## Li8CoO5F in P1
r2SCAN+U results
energy above hull: 53 meV/atom
density: 2.52 g/cm³

## Ti5Ge3N in P6_3/mcm
r²SCAN results
colour CIELAB (L*): 75
colour CIELAB (a*): 0.00
colour CIELAB (b*): 1
colour CIELAB (C*): 1

## BaPtSi3 in I4mm
r²SCAN results
plasma frequency: 4.52 eV
rms Fermi velocity: 6.82 ×10⁵ m/s
resistivity times mean free path: 17.3 ×10⁻¹⁶ Ω m²
lowest plasma frequency: 3.73 eV
highest plasma frequency: 4.87 eV
resistivity times mean free path along best axis: 15.4 ×10⁻¹⁶ Ω m²

## Sc4CoZn3 in P4/mmm
r²SCAN results
log moment slope with log volume: 1.25
hydrostatic bulk modulus: 85.4 GPa